DFT results

1. Lu3AlO6 (R-3, no. 148): a fit to the RPA's screening (on r2SCAN's bands) range-separation parameter 1.46 Å⁻¹
2. Ba3Mo2O9 (R-3c): r2SCAN+U G 27 GPa, E-modulus 72 GPa
3. Cu2Si2As2SeS (Pm, no. 6): r2SCAN heat of formation -0.3 eV per atom
4. SrLu2S4 (Pnma, no. 62): r2SCAN+rVV10 ρ 5.80 g/cm³, energy relative to the most stable decomposition products -59 meV per atom, cohesive energy of the solid 5.79 eV per atom [measured: density = 5.84 g/cm³ (CaFe2O4 type, X-ray density)]